Within DFT (r2SCAN), Y3Pd2Ge4 (space group C2/m) is found to have a states at the Fermi level of 0.44 per eV per atom.
orthorhombic Ba2Pd3Ga5 (space group Ibam, orthorhombic) was studied in DFT (r2SCAN), where its width of hyperbolic range equals 0.00 eV and its mean interband ε2 from 800 to 2500 nm equals 48.
Within hybrid DFT (HSE06), hexagonal PtAlO2 (space group P63/mmc, hexagonal) is found to have a calculated band gap of 0.00 eV.
monoclinic TlZrF5 (space group P21/c, monoclinic) was studied in r2SCAN shifted to the HSE06 gap, where its onset of direct absorption at 1 per μm equals 5.99 eV, its calculated onset above band gap equals 0.08 eV, its onset of direct absorption at 10 per μm equals 6.11 eV, its direct absorption at 589 nm equals 0.00 per μm and its efficiency of an ideal solar cell 0.5 μm thick by direct absorption equals 0.0 %.
Within DFT (r2SCAN), monoclinic Gd5As2O10I (space group C2/m, monoclinic) is found to have an energy above hull of 0.0 meV/atom, a cohesive energy of 6.07 eV/atom, a density of 7.27 g/cm³ and a formation energy with spin-orbit coupling of -2.978 eV/atom.
trigonal Ce2H2IBr3 (space group P3m1, trigonal) was studied in r2SCAN+rVV10, where its formation energy equals -1.66 eV/atom.
anti-Ruddlesden-Popper Na4OI2 was studied in hybrid DFT (HSE06), where its calculated band gap equals 3.66 eV.
Within r2SCAN+U, orthorhombic Ba2Sr2Y2Cu6O13 (space group Fmm2, orthorhombic) is found to have a field gradient Vzz (Ba) of 11.5 ×10²¹ V/m², a field gradient's asymmetry (Ba) of 0.05, a quadrupole coupling size (Ba) of 65.4 MHz, a highest NQR line (Ba) of 32.7 MHz, a field gradient Vzz (Sr) of -5.24 ×10²¹ V/m² and a field gradient's asymmetry (Sr) of 0.82.
tetragonal YHf2Pt2 (space group I4/mmm, tetragonal) was studied in DFT (r2SCAN), where its states at the Fermi level per eV per atom of its element (Y 4d) equals 1.10, its states at the Fermi level per eV per atom of its element (Hf 5d) equals 0.52 and its states at the Fermi level per eV per atom of its element (Pt 5d) equals 0.15.
KSbOSe (space group Cc) was studied in hybrid DFT (HSE06), where its calculated least direct gap equals 2.61 eV, its calculated band gap with spin-orbit coupling equals 2.34 eV and its calculated least direct gap with spin-orbit coupling equals 2.56 eV.
Within DFT (r2SCAN), cubic LiGa (space group Fd-3m, cubic) is found to have a shear modulus of 44.0 GPa, a Young's modulus of 103 GPa, a Poisson ratio of 0.17, a density of 4.33 g/cm³, a hydrostatic bulk modulus of 51.1 GPa and a universal anisotropy index of 0.83.
tetragonal Ba2Pd4InSb3 (space group P-4m2, tetragonal) was studied in DFT (r2SCAN), where its permittivity at 633 nm (ε1) equals -5.4 and its permittivity at 633 nm (ε2) equals 9.2.
Within r2SCAN+U, monoclinic Li2FeO3 (space group C2, monoclinic) is found to have a nearest neighbours (Fe–O) of 1.86 Å and a nearest neighbours (Li–O) of 2.01 Å.
monoclinic Cs3HoY2Se6 (space group C2/m, monoclinic) was studied in r2SCAN+rVV10, where its distance to the next valence band equals 0.00 eV.
monoclinic CaMoN3 (space group C2/m, monoclinic) was studied in DFT (r2SCAN), where its electron density of states mass equals 5.9 m_e, its effective density of conduction states at 300 K equals 3.6e+20 per cm³, its distance to the next conduction band equals 0.63 eV, its hole mass equals 2.6 m_e, its hole density of states mass equals 12 m_e and its effective density of valence states at 300 K equals 9.9e+20 per cm³.
Within DFT (r2SCAN), monoclinic Hf2NiSi (space group P21/m, monoclinic) (remark: metallic, and in good metals electrons carry most of the heat) is found to have a bulk over shear modulus of 2.00, a longitudinal sound speed of 4.91 km/s, a transverse sound speed of 2.69 km/s, a mean sound speed of 3.00 km/s, a Debye temperature of 348 K and a minimum lattice thermal conductivity of 0.87 W/(m K).